Computed values

Task: estimate the r2SCAN shifted to the HSE06 gap result for Sr4Rh2TiO9 [P321, no. 150].
Answer: ordinary index n_o at 589 nm (E ⊥ c) 2.10 and index of refraction along c at a wavelength of 589 nm 2.43

Q: What does r2SCAN+U+rVV10 shifted to the HSE06 gap give for CoMoPoO6 [P2_12_12, no. 18]?
A: The refractive index n along [100] at λ = 589 nm is 2.39, the RI at 589 nm (along b) is 2.44 and the index of refraction along c at a wavelength of 589 nm is 2.30.

Task: estimate the r2SCAN+U shifted to the HSE06 gap result for MgV4O8 [Pm, no. 6].
Answer: RI at 589 nm (along b) 3.19, refractive index at 589 nm for light polarized at 38° to a 3.33 and refractive index (589 nm, 39° from c) 3.93

Q: What does r2SCAN+U+rVV10 shifted to the HSE06 gap give for Cs3K3MnBr8 [R-3m, no. 166]?
A: The ordinary index n_o at 589 nm (E ⊥ c) is 1.65 and the index of refraction along c at a wavelength of 589 nm is 1.66.